First-principles data

- Ta₅NiGe₂ (space group I4/mcm): r²SCAN V/N 16.0 Å³ per atom
- NaHgO (space group I4/mmm): HSE06 theoretical band gap E_g 0.89 eV
- VTcCl6 (space group P312): r2SCAN+U fit to orders, Monte Carlo T_N from exchange constants fitted to spin-configuration energies 115 K
- VCl2 (space group Pmma): HSE06 theoretical minimum direct band gap 3.40 eV, volumetric mass density 2.81 g/cm^3 [measured: VCl2 (P-3m1): density = 3.09 g/cm³ (293 K)]
- Cs₂PdF₄ (space group I4/mmm): r2SCAN+rVV10 volumetric mass density 4.48 g/cm^3, E_hull (compound itself excluded from the hull) 8 meV per atom, cohesive energy E_c 3.76 eV/atom
- RbLi₂YSb₂ (space group P3̄m1): r2SCAN+rVV10 net magnetic moment μ 0.00 Bohr magnetons per atom
- LuMnGe (space group Pnma): r²SCAN largest site-resolved magnetic moment 3.68 μB, μ_0M 0.00 T, unsigned degree of spin polarisation at E_F 0.0 %, energy gain of the FM state over the most stable alternative spin configuration -72 meV per magnetic atom
- SnTaS₃ (space group Pma2): r²SCAN theoretical band gap E_g 0.00 eV
- NaFeTi₃O₈ (space group Cm): r2SCAN+U theoretical minimum direct band gap 2.93 eV
- TcBr₃ (space group Pmmn): r2SCAN+rVV10 formation energy from the elements -0.50 eV/atom
- Ba₂HoWO₆ (space group I4/mmm): r2SCAN+U formation energy from the elements -3.18 eV/atom
- LaBO₃ (space group Pnma): PBE volumetric mass density 5.19 g/cm^3, E_hull (compound itself excluded from the hull) -74 meV per atom, cohesive energy E_c 7.06 eV/atom [measured: LaBO3 (high-temperature monoclinic, P21/m): density = 5.06 g/cm³ (directly measured density)]